First-principles data

hydrogen interstitial near the interface of nitrided SiO₂ on polar 4H-SiC surfaces, in amorphous SiO₂, 1.2 Å from interface 2 (nitrided SiO₂ on C-face 4H-SiC(0001̄)), bonded to 1 N for q = +1 and 1 C for q = -1 by TASK (remark: one site in one model; shallow levels aren't counted; probably a metastable form) → thermodynamically stable charge state with EF at the 4H-SiC valence band maximum 1 e, thermodynamically stable charge state with the Fermi level at the 4H-SiC CBM -1 e